Relaxed structures from a DFT study of these cases:
- H2O adsorbed on a full inhibitor layer of pyrrole (bound by pyrrole → C4H4N* + ½ H2; 4.7 per nm²) on bare W(110)
- the reaction C4H4N* + H2O → pyrrole + OH* at a full inhibitor layer of pyrrole (bound by pyrrole → C4H4N* + ½ H2; 4.7 per nm²) on bare W(110)

They can include metastable forms and reference structures, such as a clean host or a free molecule. Learned potentials proposed many of the starting structures, and made any amorphous part.

A slab (C28H30N7OW84), relaxed in r2SCAN+rVV10 with the first 42 atoms held:
150
Lattice="12.9382 0 0 -5.9863 11.47 0 0 0 27.5" pbc="T T F"
W 3.862 0.273 6
W 11.586 0.819 6
W 6.373 1.365 6
W 1.159 1.912 6
W 8.883 2.458 6
W 3.669 3.004 6
W -1.545 3.55 6
W 6.179 4.096 6
W 0.965 4.643 6
W 8.69 5.189 6
W 3.476 5.735 6
W -1.738 6.281 6
W 5.986 6.827 6
W 0.772 7.374 6
W 8.497 7.92 6
W 3.283 8.466 6
W -1.931 9.012 6
W 5.793 9.558 6
W 0.579 10.104 6
W -4.635 10.651 6
W 3.09 11.197 6
W 0 0 8.235
W 7.724 0.546 8.235
W 2.51 1.092 8.235
W 10.235 1.639 8.235
W 5.021 2.185 8.235
W -0.193 2.731 8.235
W 7.531 3.277 8.235
W 2.317 3.823 8.235
W 10.042 4.37 8.235
W 4.828 4.916 8.235
W -0.386 5.462 8.235
W 7.338 6.008 8.235
W 2.124 6.554 8.235
W -3.09 7.101 8.235
W 4.635 7.647 8.235
W -0.579 8.193 8.235
W 7.145 8.739 8.235
W 1.931 9.285 8.235
W -3.283 9.832 8.235
W 4.441 10.378 8.235
W -0.772 10.924 8.235
W 3.857 0.275 10.446
W 8.87 2.452 10.434
W 0.961 4.642 10.428
W -1.729 6.292 10.448
W 11.575 0.818 10.459
W 6.378 1.369 10.468
W 1.146 1.907 10.479
W 3.659 3.005 10.451
W -1.542 3.554 10.482
W 6.169 4.091 10.484
W 8.691 5.168 10.479
W 3.479 5.746 10.492
W 6.001 6.824 10.478
W 0.777 7.36 10.484
W 8.49 7.916 10.465
W 3.298 8.469 10.466
W -1.931 8.998 10.474
W 5.785 9.533 10.488
W 0.57 10.097 10.452
W -4.635 10.639 10.462
W 3.091 11.181 10.478
W 7.733 0.591 12.614
W 2.295 3.809 12.635
W 10.02 4.354 12.558
W 2.131 6.527 12.588
W -3.265 9.867 12.632
W -0.793 10.892 12.636
W 2.494 1.074 12.697
W 10.213 1.617 12.656
W 4.979 2.16 12.686
W -0.187 2.789 12.667
W 4.874 4.924 12.669
W 7.348 5.972 12.731
W -3.078 7.089 12.68
W -0.553 8.172 12.734
W 7.137 8.682 12.662
W 1.913 9.284 12.701
W 4.452 10.364 12.731
W 6.932 11.458 12.686
W 7.543 3.26 12.836
W -0.384 5.445 12.766
W 4.597 7.619 12.838
C -0.732 1.59 14.316
C 4.235 3.693 14.311
C -3.756 8.677 14.335
C 1.156 10.903 14.295
C 10.475 0.061 14.733
N 10.769 1.479 14.679
C 2.371 2.332 14.737
N 2.78 3.701 14.654
C 7.478 7.099 14.738
N 7.739 8.525 14.681
C -0.569 9.364 14.726
N -0.289 10.786 14.658
C -0.101 0.35 14.794
C 3.566 1.524 14.83
C 4.737 2.397 14.804
C 8.784 6.433 14.812
C -3.118 7.443 14.81
C 0.715 8.667 14.806
C 1.771 9.673 14.793
C 5.774 10.835 14.784
C -0.384 5.158 14.908
C 7.67 3.195 15.005
C 4.33 7.364 15.015
H 8.165 1.165 15.216
H 4.541 5.257 15.22
H 1.468 2.145 15.3
H 10.642 4.326 15.267
H 8.88 5.478 15.302
H 0.804 7.733 15.338
H 5.846 9.883 15.276
H 3.528 0.578 15.352
H 2.432 4.331 15.375
H 6.652 6.837 15.385
H -2.199 7.333 15.369
H -1.402 9.103 15.365
H 3.668 11.256 15.387
H -0.603 11.365 15.432
H 0.757 0.264 15.45
H 10.431 2.045 15.451
H 5.575 2.29 15.478
H 7.444 9.06 15.496
H 2.613 9.592 15.454
N 8.074 2.053 15.704
N -1.442 4.68 15.671
H 1.546 5.936 15.68
N 4.407 6.154 15.704
H -3.377 9.976 15.723
H 6.793 5.018 15.886
C 0.587 5.473 15.886
C 7.219 4.045 16.035
H 4.242 9.364 15.983
C 4.296 8.299 16.079
O -3.38 10.477 16.57
C 7.848 2.152 17.044
C -1.18 4.68 17.009
C 4.436 6.299 17.053
C 0.093 5.188 17.177
H -3.253 9.808 17.25
C 7.337 3.412 17.287
C 4.367 7.65 17.326
H 8.065 1.331 17.712
H -1.907 4.326 17.723
H 4.503 5.44 17.703
H 0.598 5.339 18.118
H 7.078 3.82 18.253
H 4.36 8.11 18.302

A slab (C28H28N7W84), relaxed in r2SCAN+rVV10 with the first 42 atoms held:
147
Lattice="12.9382 0 0 -5.9863 11.47 0 0 0 27.5" pbc="T T F"
W 3.862 0.273 6
W 11.586 0.819 6
W 6.373 1.365 6
W 1.159 1.912 6
W 8.883 2.458 6
W 3.669 3.004 6
W -1.545 3.55 6
W 6.179 4.096 6
W 0.965 4.643 6
W 8.69 5.189 6
W 3.476 5.735 6
W -1.738 6.281 6
W 5.986 6.827 6
W 0.772 7.374 6
W 8.497 7.92 6
W 3.283 8.466 6
W -1.931 9.012 6
W 5.793 9.558 6
W 0.579 10.104 6
W -4.635 10.651 6
W 3.09 11.197 6
W 0 0 8.235
W 7.724 0.546 8.235
W 2.51 1.092 8.235
W 10.235 1.639 8.235
W 5.021 2.185 8.235
W -0.193 2.731 8.235
W 7.531 3.277 8.235
W 2.317 3.823 8.235
W 10.042 4.37 8.235
W 4.828 4.916 8.235
W -0.386 5.462 8.235
W 7.338 6.008 8.235
W 2.124 6.554 8.235
W -3.09 7.101 8.235
W 4.635 7.647 8.235
W -0.579 8.193 8.235
W 7.145 8.739 8.235
W 1.931 9.285 8.235
W -3.283 9.832 8.235
W 4.441 10.378 8.235
W -0.772 10.924 8.235
W 3.858 0.275 10.444
W 8.871 2.453 10.434
W 0.96 4.642 10.427
W -1.73 6.292 10.447
W 11.575 0.818 10.458
W 6.379 1.371 10.466
W 1.145 1.907 10.477
W 3.659 3.005 10.451
W -1.542 3.554 10.483
W 6.169 4.092 10.485
W 8.691 5.168 10.481
W 3.48 5.745 10.492
W 6.001 6.823 10.48
W 0.776 7.361 10.486
W 8.491 7.917 10.467
W 3.297 8.468 10.467
W -1.932 8.999 10.474
W 5.785 9.533 10.488
W 0.57 10.097 10.451
W -4.635 10.639 10.461
W 3.09 11.18 10.478
W 7.738 0.59 12.61
W 2.296 3.808 12.632
W 10.023 4.355 12.564
W 2.135 6.528 12.588
W -3.267 9.871 12.638
W -0.793 10.894 12.629
W 2.491 1.075 12.694
W 10.213 1.617 12.655
W 4.98 2.163 12.685
W -0.189 2.787 12.666
W 4.873 4.921 12.674
W 7.349 5.974 12.734
W -3.078 7.089 12.678
W -0.554 8.176 12.731
W 7.14 8.681 12.663
W 1.909 9.282 12.708
W 4.451 10.361 12.727
W 6.931 11.458 12.685
W 7.545 3.26 12.836
W -0.381 5.445 12.766
W 4.599 7.616 12.84
C -0.737 1.588 14.317
C 4.226 3.681 14.313
C -3.753 8.697 14.335
C 1.165 10.908 14.295
N -0.282 10.828 14.648
C 10.468 0.057 14.732
N 10.765 1.475 14.68
C 2.354 2.329 14.741
N 2.772 3.694 14.655
C 7.492 7.109 14.743
N 7.747 8.538 14.682
C -0.603 9.418 14.721
C -0.108 0.343 14.789
C 3.543 1.513 14.83
C 4.725 2.381 14.804
C 8.801 6.453 14.828
C -3.111 7.472 14.814
C 0.662 8.686 14.806
C 1.748 9.665 14.798
C 5.765 10.829 14.781
C -0.344 5.201 14.914
C 7.665 3.192 15.005
C 4.335 7.358 15.016
H 8.148 1.159 15.218
H 4.554 5.251 15.227
H 3.503 0.549 15.321
H 1.443 2.154 15.295
H -2.25 4.379 15.309
H 8.901 5.5 15.321
H 0.722 7.751 15.342
H -1.462 9.181 15.336
H 5.836 9.875 15.27
H 0.754 0.262 15.441
H 10.419 2.044 15.447
H 2.416 4.334 15.365
H 6.665 6.846 15.39
H -2.181 7.366 15.354
H 3.658 11.25 15.38
H -0.581 11.432 15.407
H 5.556 2.279 15.489
H 7.444 9.071 15.493
H 2.578 9.567 15.473
H 1.6 5.986 15.649
N 8.061 2.048 15.705
N -1.389 4.731 15.698
N 4.422 6.151 15.707
H 6.805 5.024 15.884
C 0.647 5.52 15.872
C 7.222 4.046 16.035
H 4.222 9.359 15.976
C 4.288 8.295 16.077
C 7.837 2.15 17.046
C -1.103 4.737 17.031
C 4.443 6.299 17.056
C 0.174 5.244 17.174
C 7.336 3.415 17.288
C 4.359 7.65 17.325
H 8.053 1.331 17.716
H 4.515 5.442 17.708
H -1.82 4.394 17.761
H 0.694 5.404 18.105
H 7.086 3.828 18.253
H 4.343 8.111 18.301

A slab (C24H25N6OW84), relaxed in r2SCAN+rVV10 with the first 42 atoms held:
140
Lattice="12.9382 0 0 -5.9863 11.47 0 0 0 27.5" pbc="T T F"
W 3.862 0.273 6
W 11.586 0.819 6
W 6.373 1.365 6
W 1.159 1.912 6
W 8.883 2.458 6
W 3.669 3.004 6
W -1.545 3.55 6
W 6.179 4.096 6
W 0.965 4.643 6
W 8.69 5.189 6
W 3.476 5.735 6
W -1.738 6.281 6
W 5.986 6.827 6
W 0.772 7.374 6
W 8.497 7.92 6
W 3.283 8.466 6
W -1.931 9.012 6
W 5.793 9.558 6
W 0.579 10.104 6
W -4.635 10.651 6
W 3.09 11.197 6
W 0 0 8.235
W 7.724 0.546 8.235
W 2.51 1.092 8.235
W 10.235 1.639 8.235
W 5.021 2.185 8.235
W -0.193 2.731 8.235
W 7.531 3.277 8.235
W 2.317 3.823 8.235
W 10.042 4.37 8.235
W 4.828 4.916 8.235
W -0.386 5.462 8.235
W 7.338 6.008 8.235
W 2.124 6.554 8.235
W -3.09 7.101 8.235
W 4.635 7.647 8.235
W -0.579 8.193 8.235
W 7.145 8.739 8.235
W 1.931 9.285 8.235
W -3.283 9.832 8.235
W 4.441 10.378 8.235
W -0.772 10.924 8.235
W 0.961 4.647 10.422
W 3.277 8.456 10.437
W 3.854 0.279 10.45
W 11.583 0.806 10.45
W 6.384 1.367 10.466
W 1.152 1.919 10.462
W 8.891 2.463 10.478
W 3.669 3.009 10.453
W -1.54 3.561 10.499
W 6.174 4.096 10.489
W 8.696 5.171 10.494
W 3.481 5.743 10.483
W -1.736 6.289 10.453
W 6.001 6.819 10.476
W 0.769 7.363 10.487
W 8.489 7.917 10.475
W -1.938 9.001 10.483
W 5.766 9.532 10.469
W 0.565 10.105 10.459
W -4.641 10.643 10.473
W 3.091 11.184 10.474
W 12.915 0 12.598
W -0.153 2.706 12.567
W 2.309 3.821 12.618
W 2.138 6.543 12.58
W 4.442 10.395 12.594
W -0.798 10.909 12.632
W 7.781 0.59 12.654
W 2.449 1.069 12.706
W 10.232 1.601 12.687
W 4.976 2.176 12.685
W 10.093 4.357 12.653
W 4.851 4.94 12.707
W 7.337 5.976 12.738
W -3.08 7.064 12.689
W -0.557 8.181 12.727
W 7.116 8.713 12.673
W 1.903 9.288 12.699
W -3.281 9.881 12.674
W 7.474 3.256 12.817
W -0.347 5.433 12.766
W 4.609 7.637 12.777
O 10.286 2.996 14.304
C 4.152 3.697 14.35
C 1.207 10.913 14.323
C -3.777 8.688 14.352
N -0.251 10.861 14.647
N 2.699 3.7 14.661
N 7.723 8.502 14.687
C -0.595 9.458 14.726
C 2.265 2.345 14.78
C 4.623 2.372 14.81
H 9.453 2.895 14.809
C 7.506 7.064 14.773
C -3.116 7.475 14.84
C 0.656 8.715 14.836
C 1.761 9.663 14.825
C 3.433 1.522 14.881
C -0.099 5.22 14.912
C 8.82 6.447 14.902
C 4.505 7.637 14.929
C 7.502 3.141 14.999
H 8.163 1.148 15.315
H 1.338 2.166 15.307
H 2.275 4.38 15.305
H -2.158 7.384 15.331
H -1.462 9.233 15.334
H 5.435 0.004 15.4
H 3.395 0.557 15.368
H 8.948 5.485 15.376
H 4.352 5.586 15.41
H 1.812 6.238 15.44
H 6.681 6.795 15.415
H 0.682 7.772 15.358
H 2.665 9.534 15.404
H 5.462 2.249 15.482
H -1.762 4.068 15.47
H 7.354 9.047 15.462
H 4.867 9.74 15.51
N 7.937 2.039 15.754
N -0.997 4.645 15.8
H 6.589 4.979 15.782
C 0.932 5.689 15.763
N 4.396 6.537 15.77
C 4.725 8.71 15.818
C 7.042 4.028 15.988
C 7.737 2.211 17.09
C -0.586 4.731 17.094
C 0.621 5.403 17.111
C 4.552 6.869 17.084
C 4.76 8.234 17.147
C 7.185 3.463 17.27
H 8.013 1.444 17.799
H -1.168 4.306 17.897
H 4.498 6.122 17.861
H 1.201 5.659 17.984
H 4.905 8.812 18.047
H 6.92 3.912 18.215

A slab (C24H25N6OW84), relaxed in r2SCAN+rVV10 with the first 42 atoms held:
140
Lattice="12.9382 0 0 -5.9863 11.47 0 0 0 27.5" pbc="T T F"
W 3.862 0.273 6
W 11.586 0.819 6
W 6.373 1.366 6
W 1.159 1.912 6
W 8.883 2.458 6
W 3.669 3.004 6
W -1.545 3.55 6
W 6.18 4.096 6
W 0.966 4.643 6
W 8.69 5.189 6
W 3.476 5.735 6
W -1.738 6.281 6
W 5.986 6.827 6
W 0.772 7.374 6
W 8.497 7.92 6
W 3.283 8.466 6
W -1.931 9.012 6
W 5.793 9.558 6
W 0.579 10.104 6
W -4.635 10.651 6
W 3.09 11.197 6
W 0 0 8.235
W 7.724 0.546 8.235
W 2.51 1.092 8.235
W 10.235 1.639 8.235
W 5.021 2.185 8.235
W -0.193 2.731 8.235
W 7.531 3.277 8.235
W 2.317 3.823 8.235
W 10.042 4.37 8.235
W 4.828 4.916 8.235
W -0.386 5.462 8.235
W 7.338 6.008 8.235
W 2.124 6.554 8.235
W -3.09 7.1 8.235
W 4.635 7.647 8.235
W -0.579 8.193 8.235
W 7.145 8.739 8.235
W 1.931 9.285 8.235
W -3.283 9.832 8.235
W 4.442 10.378 8.235
W -0.772 10.924 8.235
W 3.854 0.279 10.45
W 11.583 0.806 10.45
W 0.961 4.647 10.422
W 3.277 8.456 10.436
W 6.384 1.367 10.465
W 1.152 1.919 10.462
W 8.891 2.463 10.477
W 3.669 3.01 10.452
W -1.54 3.56 10.498
W 6.175 4.097 10.488
W 8.696 5.171 10.494
W 3.481 5.744 10.483
W -1.737 6.289 10.453
W 6.001 6.818 10.475
W 0.769 7.362 10.487
W 8.489 7.918 10.475
W -1.939 9.001 10.482
W 5.767 9.532 10.468
W 0.565 10.105 10.46
W -4.641 10.643 10.473
W 3.091 11.184 10.474
W 12.915 0 12.598
W -0.153 2.707 12.567
W 2.308 3.821 12.616
W 2.138 6.543 12.579
W 4.442 10.394 12.594
W -0.799 10.91 12.631
W 7.781 0.59 12.654
W 2.449 1.069 12.705
W 10.231 1.601 12.686
W 4.977 2.177 12.683
W 10.094 4.357 12.653
W 4.85 4.94 12.706
W 7.337 5.976 12.738
W -3.081 7.064 12.688
W -0.557 8.182 12.726
W 7.116 8.712 12.672
W 1.903 9.288 12.7
W -3.281 9.881 12.674
W 7.474 3.255 12.817
W -0.349 5.434 12.764
W 4.61 7.637 12.776
O 10.285 2.993 14.305
C 4.151 3.696 14.349
C 1.21 10.913 14.325
C -3.777 8.686 14.352
N -0.249 10.864 14.645
N 2.699 3.702 14.659
N 7.722 8.497 14.687
C -0.598 9.463 14.725
C 2.263 2.347 14.782
C 4.62 2.37 14.81
H 9.453 2.892 14.812
C 7.509 7.059 14.775
C -3.115 7.476 14.842
C 0.651 8.716 14.835
C 1.759 9.661 14.827
C 3.429 1.524 14.886
C -0.093 5.225 14.912
C 8.825 6.446 14.908
C 4.511 7.641 14.928
C 7.499 3.141 14.998
H 8.163 1.149 15.316
H 1.334 2.17 15.306
H 2.275 4.386 15.3
H -2.152 7.386 15.325
H -1.465 9.241 15.334
H 5.436 0.009 15.396
H 3.389 0.559 15.374
H 8.956 5.484 15.38
H 4.349 5.591 15.412
H 1.807 6.262 15.444
H 6.685 6.789 15.418
H 0.673 7.774 15.357
H 2.663 9.528 15.406
H 5.462 2.246 15.478
H -1.735 4.035 15.461
H 7.354 9.041 15.462
H 4.873 9.744 15.507
N 7.939 2.04 15.753
N -0.97 4.612 15.795
H 6.581 4.976 15.778
C 0.938 5.694 15.763
N 4.395 6.543 15.77
C 4.728 8.714 15.816
C 7.037 4.027 15.986
C 7.738 2.212 17.09
C -0.546 4.674 17.086
C 0.648 5.367 17.107
C 4.545 6.876 17.084
C 4.754 8.241 17.146
C 7.182 3.464 17.269
H 8.013 1.447 17.799
H -1.116 4.225 17.885
H 4.488 6.13 17.862
H 1.231 5.615 17.98
H 4.896 8.82 18.046
H 6.916 3.912 18.213
